{"formula": "alpha-quartz SiO2", "sg": "P3221", "case": "Bi on Si's site, charge 0, spin 1/2, about C1 symmetry", "xc": "PBEsol on HSE06 geometries", "net spin on all the Bi atoms [electrons]": 0.22, "net spin on all the O atoms [electrons]": 0.77, "net spin on all the Si atoms [electrons]": 0.02}
{"formula": "amorphous In-Zn oxide (In:Zn = 1:5)", "case": "Zn atom (with a share of the trapped electrons; neighbours O at 1.87 and 2.00 Å; nearest metal Zn at 2.35 Å; 1.99 Å from the defect) at an O vacancy holding one H (charge -1; as H on metal; the missing O was bonded to 1 In and 3 Zn; nearest metals Zn at 1.9 Å, Zn at 2.0 Å, Zn at 2.1 Å, In at 2.6 Å and Zn at 3.1 Å)", "xc": "LAK ΔSCF on r2SCAN geometries", "remark": "not checked against measurements; a learned potential made the glass; metals trap two of the electrons, and in HSE06 such forms are almost never as stable as charge +1; without the cell's charged background, about 0.2 eV higher per unit of positive charge", "core-level Zn 2p binding-energy shift (relative to its element's mean in the defect-free film) [eV]": 0.49}
{"formula": "H-covered AlN(000-1)", "case": "reaction InCH3(g) + H* → InH(CH3)* (insertion in a surface bond) at a surface N atom, H on three top atoms in four, 1.00 nm² cell", "xc": "RPBE//r2SCAN+rVV10", "remark": "not checked against measurements", "activation barrier (from the adsorbed state) [eV]": 1.50, "transition-state energy (relative to the separated reactants) [eV]": 1.13, "reverse barrier [eV]": 1.13}
{"formula": "thermal ALD of Ni on Ni(111) from Ni(tmeda)Cl2, then O3", "case": "doses: 10 Pa for 2 s then 100 Pa for 10 s, with 5 s purges, tmeda: tetramethylethylenediamine", "xc": "a mean-field microkinetic model on rev-vdW-DF2 (worse than guessing on published processes)", "remark": "this model missed its lab check; the growth of metal is probably false, as such processes give oxides; may miss an oxide, with no Hubbard U; the model has no sink for the precursor's carbon, so any that stays limits growth; no growth of Ni, with solid NiO favoured; that may be false, as this functional puts deposition too far uphill", "net Ni growth per cycle (100 °C) [atoms/nm²]": 0.00, "net Ni growth per cycle (200 °C) [atoms/nm²]": 0.00, "net Ni growth per cycle (300 °C) [atoms/nm²]": 0.00, "net Ni growth per cycle (400 °C) [atoms/nm²]": 0.00}
{"formula": "CCCHCHCC* → CHCHCC* + C2* on Si/Ti-terminated Ti5Si3(0001)", "xc": "rev-vdW-DF2", "remark": "not checked against measurements; the program warned about an electronic state; an adsorbed atom has sunk below the surface", "reaction energy (each species adsorbed separately) [eV]": -2.00}
{"formula": "GaN(0001) (0.75 ML OH + 0.25 ML H2O, occupying all Ga top sites)", "case": "etch step *Ga + *OH + HF(g) + NH3(g) → *Ga-F + H2O(g) + NH3(g) (HF turning OH into H2O, with NH3 as the proton's relay), A = 1.05 nm² per surface cell", "xc": "HSE06-D3(BJ)//r2SCAN+rVV10", "remark": "not checked against measurements; a barrierless path may exist; a higher saddle may lie on the way; the polar slab has an unscreened field; the saddle covers only a later part of the step; the saddle covers only part of the step; the saddle may be that of another motion; the surface is metastable, as it has a lower form", "reverse barrier (from an intermediate) [eV]": 0.44}
{"formula": "Ru(acac)2 adsorbed on Al-terminated RuAl(100) precovered with 7.4 Al per nm²", "case": "1.61 nm² cell, acac: acetylacetonate", "xc": "RPBE//rev-vdW-DF2", "remark": "the same calculation in rev-vdW-DF2 missed its lab check on clean surfaces", "formation energy (against Ru(s), CH4(g), H2O(g) and H2(g)) [eV]": 11.33}
{"formula": "HfO2", "sg": "Pca21", "case": "N on O's site next to Ti on Hf's site, charge 0, spin 1/2, on the O site with 3 Hf at a mean 2.10 Å, about C1 symmetry, nucleus: O with 2 Hf at 2.04 to 2.14 Å and 1 Ti at 2.07 Å, 2.61 Å from the atom with the most spin", "xc": "r2SCAN on HSE06 geometries", "remark": "this charge is never the stable one; the electron may be partly the host's own; in a test radical the isotropic part was over 25% off the all-electron value", "isotropic ¹⁷O hyperfine coupling a [MHz]": -10.7, "axial ¹⁷O hyperfine coupling b (A∥ = a + 2b) [MHz]": -7.19}
{"formula": "unmodified RuO2 (110) surface", "case": "ordered monolayer of C6H6O (R-OH → RO* + H*, R = phenyl, H* on a surface anion), 1-molecule cell, 2.55 molecules/nm²", "xc": "optB88-vdW on rev-vdW-DF2 geometries", "remark": "not checked against measurements; r2SCAN+rVV10's magnetism here may be an artefact; noisy by about 0.05 eV", "work function of the uncoated surface [eV]": 5.75}
{"formula": "a-InGaO (In:Ga = 2:1)", "case": "In atom (bonded to 6 O at 2.13 to 2.33 Å), defect-free, melt-quenched sample 3", "xc": "LAK on r2SCAN geometries", "remark": "such values missed their lab check, which had only other elements; a learned potential made the glass", "quadrupole coupling C_Q of ¹¹⁵In [MHz]": 144}
{"formula": "near-interfacial oxygen vacancy in the SiO2/GaN(1-100) system", "case": "at a depth of 4.5 Å in amorphous SiO2 from interface 1, 2-fold coordinated by Si", "xc": "HISS", "remark": "one site in one model; not converged with the cell's size; the same calculation in HSE06 missed its lab check", "transition level above valence band of GaN (+2/0) [eV]": 1.23}
{"formula": "α-Al2O3", "sg": "R-3c", "case": "Hf on Al's site next to a vacancy of Al, in its lowest form at each charge", "xc": "r²SCAN", "remark": "not checked against measurements", "transition level above valence band (-1/-2) [eV]": 0.96, "pressure coefficient of the transition level's height above the valence band (-1/-2) [meV/GPa]": 7, "pressure coefficient of the transition level's depth below the conduction band (-1/-2) [meV/GPa]": 43}
{"formula": "TiSi2 (titanium disilicide)", "sg": "Cmcm", "case": "free-standing 0.71 nm thick (001) film, conduction along [100] at 300 K, 4 atomic planes thick", "xc": "PBEsol on rescaled r2SCAN geometries", "remark": "not checked against measurements", "ballistic conductance per width (Fermi level shifted by -0.2 eV) [G₀/nm]": 4.78, "ballistic conductance per width (Fermi level shifted by -0.1 eV) [G₀/nm]": 4.75, "ballistic conductance per width (Fermi level shifted by +0.1 eV) [G₀/nm]": 4.49, "ballistic conductance per width (Fermi level shifted by +0.2 eV) [G₀/nm]": 3.51}
{"formula": "Al(N(CH3)2)2(iPr-amd) adsorbed on Al/Cu-terminated η2-CuAl(001) (axes b < c < a)", "case": "iPr-amd: N,N'-diisopropylacetamidinate", "xc": "r2SCAN+rVV10//rev-vdW-DF2", "remark": "the same calculation in rev-vdW-DF2 missed its lab check", "adsorption energy (negative if bound) [eV]": -2.85, "formation energy (against Al(s), CH4(g), NH3(g) and H2(g)) [eV]": 7.29}
{"formula": "atomic N on NH2/NH-covered β-Si3N4(10-10) (4.5 and 4.5 per square nanometre, respectively)", "case": "coverage 0.76 per nm², reacted: N2H2 (with NH2 from the surface, on Si)", "xc": "ωB97M-V//r2SCAN+rVV10", "remark": "not checked against measurements; other products may be lower", "reactive adsorption energy from the gas (negative if exothermic) [eV]": -2.43}
{"formula": "Mo (molybdenum)", "sg": "Im-3m", "case": "Mn-C pair (Mn on Mo's site and interstitial C), 108-site cell, d_pair = 1.85 Å, 4 host neighbors in common, CN(C–Mo) = 5", "xc": "r²SCAN", "remark": "not checked against measurements; the functionals find different magnetic states; this functional magnetizes the host in some of these cells, perhaps spuriously; the interaction reaches far, so further shells and periodic images may matter", "binding energy (positive if they attract) [eV]": 0.744}